baddeleyite (zirconium oxide), Cu_Zr, charge 0, spin 1/2, about C1 symmetry, nucleus: Zr with 7 O at 2.04 to 2.27 Å, 4.74 Å from the atom with the most spin / HSE06 (remark: hardly checked against measurements for such a metal; the isotropic part is numerically unsure by about 3 MHz; the isotropic part lacks core polarization) / isotropic ⁹¹Zr hyperfine coupling a -2.68 MHz